Computed values

[r2SCAN+rVV10] Sr5As2 (space group C2/c, No. 15): shortest Sr–As bond length = 3.14 Å
[r2SCAN+rVV10] Ca3BiSb (space group Pmmn): shortest Ca–Bi bond length = 3.09 Å, shortest Ca–Sb bond length = 3.10 Å
[DFT (r2SCAN)] ScPd6Sb2 (space group C2/m, No. 12): shortest Sc–Pd bond length = 2.65 Å, shortest Pd–Sb bond length = 2.69 Å
[DFT (r2SCAN)] Cu2Au8Ga (space group C2/m, No. 12): shortest Cu–Au bond length = 2.65 Å, shortest Au–Ga bond length = 2.67 Å
[DFT (r2SCAN)] LaNi8Si3 (space group C2/c): shortest Ni–Si bond length = 2.33 Å, shortest Ni–Ni distance = 2.36 Å, shortest La–Ni bond length = 2.97 Å
[DFT (r2SCAN)] Ba2MgB6O12 (space group R-3, No. 148): shortest B–O bond length = 1.32 Å, shortest Mg–O bond length = 2.12 Å, shortest Ba–O bond length = 2.75 Å
[DFT (r2SCAN)] TaP3 (space group Imm2): shortest P–P distance = 2.15 Å, shortest Ta–P bond length = 2.53 Å
[r2SCAN+rVV10] FrGdHgS3 (space group Cmcm, No. 63): shortest Hg–S bond length = 2.47 Å, shortest Gd–S bond length = 2.81 Å, shortest Fr–S bond length = 3.55 Å
[DFT (r2SCAN)] NiAl14 (space group P42/mnm): shortest Al–Al distance = 2.52 Å, shortest Ni–Al bond length = 2.54 Å
[DFT (r2SCAN)] Y3Mg3RhPtCu (space group P-6): shortest Mg–Cu bond length = 2.68 Å, shortest Mg–Pt bond length = 2.86 Å, shortest Mg–Rh bond length = 2.87 Å, shortest Y–Rh bond length = 2.95 Å
[r2SCAN+rVV10] Ag2MnSnTe4 (space group Pmn21, No. 31): shortest Mn–Te bond length = 2.70 Å, shortest Ag–Te bond length = 2.75 Å, shortest Sn–Te bond length = 2.76 Å
[DFT (r2SCAN)] La2Mg3Co2 (space group C2/m, No. 12): shortest Co–Co distance = 2.22 Å, shortest Mg–Co bond length = 2.88 Å, shortest La–Co bond length = 2.99 Å
[DFT (r2SCAN)] TiCoAl (space group P63/mmc, No. 194): shortest Co–Co distance = 2.40 Å, shortest Ti–Co bond length = 2.46 Å, shortest Ti–Al bond length = 2.67 Å, shortest Al–Al distance = 2.69 Å
[DFT (r2SCAN)] Sr2Pd3Ga9 (space group C2/c, No. 15): shortest Pd–Ga bond length = 2.64 Å, shortest Sr–Ga bond length = 3.11 Å
[DFT (r2SCAN)] Rh6ZnIn5 (space group Cmmm, No. 65): shortest Rh–In bond length = 2.70 Å, shortest Rh–Zn bond length = 2.71 Å
[r2SCAN+rVV10] Tl4Bi3InS8 (space group R-3m, No. 166): shortest In–S bond length = 2.69 Å, shortest Bi–S bond length = 2.82 Å, shortest Tl–S bond length = 3.14 Å
[r2SCAN+rVV10] Ba2GaSnSe5 (space group Cmc21, No. 36): shortest Ga–Se bond length = 2.37 Å, shortest Sn–Se bond length = 2.64 Å, shortest Ba–Se bond length = 3.23 Å
[r2SCAN+rVV10] Li2CaAt4 (space group C2/m, No. 12): shortest Li–At bond length = 2.92 Å, shortest Ca–At bond length = 3.19 Å
[DFT (r2SCAN)] La3Fe4Si4 (space group I-43m, No. 217): shortest Fe–Si bond length = 2.37 Å, shortest La–Si bond length = 3.06 Å
[DFT (r2SCAN)] Ag2AlCr2S6 (space group C2/m, No. 12): shortest Cr–S bond length = 2.33 Å, shortest Ag–S bond length = 2.36 Å, shortest Al–S bond length = 2.37 Å
[DFT (r2SCAN)] LaNi4Pd (space group Cmmm): shortest Ni–Ni distance = 2.41 Å, shortest Ni–Pd bond length = 2.60 Å, shortest La–Ni bond length = 2.86 Å
[DFT (r2SCAN)] Ti4Mo3Ga (space group Pmmm): shortest Ti–Mo bond length = 2.62 Å, shortest Ti–Ga bond length = 2.77 Å
[DFT (r2SCAN)] V10Ga6C (space group P-31m, No. 162): shortest V–C bond length = 2.07 Å, shortest V–V distance = 2.44 Å, shortest V–Ga bond length = 2.53 Å
[DFT (r2SCAN)] Nb4CoSi (space group P4/mcc, No. 124): shortest Co–Co distance = 2.50 Å, shortest Si–Si distance = 2.50 Å, shortest Nb–Co bond length = 2.58 Å
[DFT (r2SCAN)] Sr2ZnGe3 (space group P63/mmc, No. 194): shortest Zn–Ge bond length = 2.46 Å, shortest Ge–Ge distance = 2.64 Å, shortest Sr–Ge bond length = 3.18 Å
[r2SCAN+rVV10] Rb2PdCl4 (space group P4/mmm): shortest Pd–Cl bond length = 2.32 Å, shortest Rb–Cl bond length = 3.32 Å
[DFT (r2SCAN)] Sr2RhPt3Zn4 (space group P-4m2, No. 115): shortest Pt–Zn bond length = 2.52 Å, shortest Rh–Zn bond length = 2.52 Å, shortest Sr–Zn bond length = 3.27 Å
[r2SCAN+U] NiP2O7 (space group C2, No. 5): shortest P–O bond length = 1.51 Å, shortest Ni–O bond length = 1.98 Å
[DFT (r2SCAN)] ErAu2 (space group I4/mmm, No. 139): shortest Au–Au distance = 2.94 Å, shortest Er–Au bond length = 2.99 Å
[DFT (r2SCAN)] TaPt9In2 (space group P4/mmm, No. 123): shortest Pt–Pt distance = 2.75 Å, shortest Ta–Pt bond length = 2.75 Å, shortest Pt–In bond length = 2.81 Å
[DFT (r2SCAN)] KHgPd2F8 (space group P-1, No. 2): shortest Pd–F bond length = 1.92 Å, shortest Hg–F bond length = 2.27 Å, shortest K–F bond length = 2.61 Å
[DFT (r2SCAN)] VMn2NiP2 (space group Pmc21, No. 26): shortest Ni–P bond length = 2.20 Å, shortest Mn–P bond length = 2.28 Å, shortest V–P bond length = 2.44 Å